First-principles data

Pt3Se4Te2 [C2/m] (under 0.5 GPa) was studied in DFT (PBEsol) (remark: doubtful), where its mean density of states in a window of roughly ±0.2 eV centred on EF equals 0.307 states/eV per atom.
the thorium zirconium oxide ThZr2O6 [C2/m] was studied in HSE06 hybrid DFT, where its calculated direct gap Eg,dir equals 6.340 eV.
Within DFT (PBE), the tungsten nitride WN2 [P63/mmc] (uniaxial [0001] strain of +2.4%) (remark: without LO-TO splitting) is found to have a highest Γ-point phonon frequency of 1001 cm^-1.
Within DFT (PBEsol), KInBrI [R3m] (under 1.5 GPa) is found to have an electron effective mass of 0.38 mₑ.
high-temperature LaBO3 was studied in MACE-MPA-0 (machine-learned potential) (remark: without LO-TO splitting), where its highest Γ-point phonon frequency equals 1230 cm^-1.
Within PET-OMat-S (machine-learned potential), D03 Fe3Al (with the lattice vectors of Fe3Ga) is found to have a lowest optical phonon frequency at Γ (imaginary shown as negative) of 195.0 cm^-1.
Within DFT (PBE), the scandium indium gallium oxide ScInGa2O6 [R3] (+0.8% biaxial strain parallel to (0001)) is found to have a (0001) out-of-plane strain of -0.677 %.
Within DFT (PBEsol), the indium gallium aluminum oxide In2GaAlO6 [P-6m2] (+2.4% biaxial strain parallel to (0001)) is found to have a unit-cell parameter a of 3.373 Å, a c-axis length of 11.72 Å, a density of 6.077 g cm⁻³, a mean nearest-neighbour distance of 1.970 Å, a minimum distance from In to its nearest neighbors of 2.201 Å and a longest center-to-vertex distance in the In coordination polyhedron of 2.202 Å.
FePdCo2 [I4/mmm] (+2.4% biaxial strain in the (001) plane) was studied in r2SCAN meta-GGA, where its unit-cell parameter a equals 3.749 Å, its c-axis length equals 7.120 Å, its density equals 9.294 g cm⁻³, its mean nearest-neighbour distance equals 2.585 Å, its minimum distance from Fe to its nearest neighbors equals 2.585 Å and its longest center-to-vertex distance in the Fe coordination polyhedron equals 2.651 Å.
the vanadium tin sulfide VSn2S6 [P-3m1] (under 3 GPa) was studied in r²SCAN+rVV10, where its magnetization M equals 0.1 μB/atom.
Within DFT-LDA, In3AlB2N6 [P31m] is found to have an electron effective mass of 0.19 mₑ.
Within PBE+D3, In2PAs [P-4m2] is found to have an E_f of -0.3 eV per atom.
CdSn3O4 [Pmm2] was studied in r2SCAN meta-GGA (remark: doubtful: it includes the strain energy of another functional's geometry), where its E_f equals -1.3 eV per atom.
intermetallic Fe4Co3Pd [Im-3m] was studied in DFT-LDA (remark: doubtful), where its mean density of states in a window of roughly ±0.4 eV centred on EF equals 1.167 states/eV per atom.
the lutetium gallium oxide LuGa3O6 [Cm] (+2.4% biaxial strain parallel to (010), zero out-of-plane strain) was studied in DFT (PBE), where its mean nearest-neighbour distance equals 1.932 Å, its minimum distance from Lu to its nearest neighbors equals 2.147 Å and its longest center-to-vertex distance in the Lu coordination polyhedron equals 2.286 Å.
the aluminum indium phosphide Al3InP4 [Amm2] (uniaxial [100] strain of +0.75%) was studied in PET-OMat-S (machine-learned potential), where its average volume per atom equals 22 Å³ per atom.